Simulation summary

Crystal & Space group & System & Theory & Remark & Result \\
\hline
Ta(110)-supported Sn3 cluster & - & best structure from the search, no reaction with the substrate & GGA-PBEsol & the same calculation in r2SCAN+rVV10 missed its lab check; the program warned about an electronic state & mean adsorption energy per atom relative to free atoms (positive = exothermic) 4.62 eV \\
two-atom system of uncharged H and Zn in free space & - & most stable electronic state found within the spin-unrestricted approach & scalar-relativistic r²SCAN & - & N↑ − N↓ at 0.05 Å separation 1; N↑ − N↓ at 0.07 Å separation 1; N↑ − N↓ at 0.1 Å separation 1; N↑ − N↓ at 0.125 Å separation 1; N↑ − N↓ at 0.15 Å separation 1; N↑ − N↓ at 0.2 Å separation 1 \\
YCoGa5 & P4/mmm & r2SCAN structure & r²SCAN + Boltzmann transport with a constant relaxation time & this method missed its lab check on Hall coefficients for a constant mean free path; the mean Hall coefficient's sign depends on the scattering that is assumed & normal Hall coefficient at 295 K (low field along a, negative for n-type conduction) 0.556 ×10⁻¹⁰ m³/C; low-field ordinary Hall coefficient RH at 295 K for B ∥ c -2.42 ×10⁻¹⁰ m³/C; ordinary ⟨RH⟩ (295 K, B → 0, orientation average) -0.438 ×10⁻¹⁰ m³/C \\
W_Si at the (110) twin boundary of MnP-type NiSi & - & one impurity atom per 0.68 nm² & GGA-PBEsol & not checked against measurements; the fracture surfaces are metastable & solute-induced change in the work of separation per solute atom in the Rice-Wang model, solute staying where cleavage leaves it (negative = embrittling) 0.58 eV \\
baddeleyite-type hafnium oxide & - & Hf-site Ta, M_tot = 0 μ_B at q = +1, M_tot = 1 μ_B at q = 0 & HISS & - & mass-weighted lattice relaxation ΔQ between the +1 and 0 charge states 1.34 amu^½ Å; largest shift in atomic position between the relaxed +1 and 0 charge states 0.10 Å \\
layered hexagonal (held flat) AlN with Zr on 18.8% of the cation sites and compensating vacancies on 6.25% of the cation sites & - & stress-free, one quasi-random Al36Zr9N48 cell & HSE06 on r²SCAN+rVV10 geometries & not checked against measurements & valence band edge relative to the wurtzite VBM, with levels aligned at the anions 0.31 eV; CBM relative to wurtzite CBM (aligned at the anions) -0.39 eV \\
zinc-blende BP & F-43m & Sb on B's site & HSE & this charge state isn't settled & dNN(Sb–P) at q = 0 2.35 Å; displacement of Sb from the lattice site in charge state 0 0.25 Å \\
aqueous In-O scission with H2PO4⁻ as the etching species (In(OH)2(H2O)-OIn(OH)2(H2O) cluster for In2O3) & - & 3 added explicit waters, c(etchant) = 1 mol/L, via initial addition of the new group to the metal & LC-ωPBE-D3(BJ)/SMD//B3LYP-D4 & this method missed its lab check; the metal has fewer neighbors than in many solids, so may react far more easily than its film; the metal may hold too few waters; ωB97M-V's barriers on metals are below measured ones; forms with a further bridge, which can be much lower, were left out & Gibbs free energy barrier at 25 °C (largest rise from the reactants or any preceding minimum) 46.4 kJ mol⁻¹; log₁₀(k_TST/s⁻¹) per bond (25 °C, [etchant] = 1 M) 4.7 \\
the gas-phase reaction H2O → OH + H & - & - & RPBE//PBE0-D3(BJ) & not checked against measurements & molar enthalpy of reaction at 298 K 474.0 kJ mol⁻¹ \\
rutile MgF2 & P42/mnm & interstitial O & r²SCAN with HSE06 band edges & a lower state may be missing; a charge may not be stable; the carriers may be the host's own & max. stable charge state q 2 e \\
amorphous Ga-Zn oxide (Ga:Zn = 1:2) & - & Ga atom (bonded to 5 O; 2.57 Å from the defect) at interstitial H (charge -1; as a hydroxyl; nearest metals Ga at 2.3 Å, Ga at 2.5 Å, Ga at 2.6 Å, Zn at 3.1 Å and Zn at 3.1 Å) & LAK on r²SCAN geometries & such values missed their lab check; a learned potential made the glass; metals trap two of the electrons, and in HSE06 such forms are almost never as stable as charge +1 & ⁷¹Ga quadrupolar coupling constant C_Q 12.7 MHz \\
gas-phase reaction of PtCl2(CO)2 with CH3OH giving the oxidative-addition product PtH(CH3O)Cl2(CO)2 & - & - & PBE0-D3(BJ)//ωB97X-D3(BJ) & the same calculation in ωB97M-V missed its lab check on activation energies & activation enthalpy at 298 K relative to the separated reactants on the singlet surface 258.5 kJ mol⁻¹ \\